DFT results

At the CCSD(T)//ωB97X-D3(BJ) level, the gas-phase dissociation SnMe2I → SnMe2 + I (remark: not checked against measurements) shows a BDE at 0 K of 1.75 eV.
According to B2GP-PLYP-D3(BJ)//ωB97X-D3(BJ), the gas-phase dissociation TiCl3(OiPr) → TiCl3 + OiPr (remark: not checked against measurements) has a BDE at 0 K of 4.45 eV.
According to PBE0-D3(BJ)//ωB97X-D3(BJ), the gas-phase dissociation FeO(OH)2 → Fe(OH)2 + O (remark: not checked against measurements; the double hybrid and the other functionals disagree) has a BDE at 0 K of 2.76 eV.
According to PBE0-D3(BJ)//ωB97X-D3(BJ), ZrI$_2$ → ZrI + I (gas phase) (remark: not checked against measurements; a ground state's spin is unsure) has a BDE at 0 K of 3.83 eV.
At the PBE0-D3(BJ)//ωB97X-D3(BJ) level, the gas-phase dissociation Nb(NtBu)(NEt2) → Nb(NtBu) + NEt2 (remark: not checked against measurements; a ground state's spin is unsure) shows a BDE at 0 K of 3.15 eV.
According to PBE0-D3(BJ)//ωB97X-D3(BJ), the gas-phase dissociation BBr3(PMe3) → BBr3 + PMe3 (remark: not checked against measurements) has a BDE at 0 K of 1.68 eV.
At the CCSD(T)//ωB97X-D3(BJ) level, the gas-phase dissociation GeMe2F → GeMe2 + F (remark: not checked against measurements; a structure keeps a stray imaginary mode) shows a BDE at 0 K of 4.35 eV.
According to PBE0-D3(BJ)//ωB97X-D3(BJ), the gas-phase dissociation CNMe → CH2NC + H (parent molecule: methyl isocyanide) (remark: not checked against measurements) has a BDE at 0 K of 3.85 eV.
According to CCSD(T)//ωB97X-D3(BJ), the gas-phase dissociation PhOMe → OPh + CH3 (parent molecule: anisole) (remark: not checked against measurements) has a BDE at 0 K of 2.76 eV.
According to r2SCAN-D4//ωB97X-D3(BJ), the gas-phase dissociation MoCp2(OH) → MoCp2 + OH (remark: not checked against measurements) has a BDE at 0 K of 3.18 eV.
At the CCSD(T)//ωB97X-D3(BJ) level, homolytic cleavage of the Si–N bond in gaseous SiN (parent molecule: silicon mononitride) (remark: not checked against measurements) shows a BDE at 0 K of 4.32 eV.
According to ωB97M-V//ωB97X-D3(BJ), RuOCl → RuO + Cl (gas phase) (remark: not checked against measurements; a ground state's spin is unsure) has a BDE at 0 K of 3.66 eV.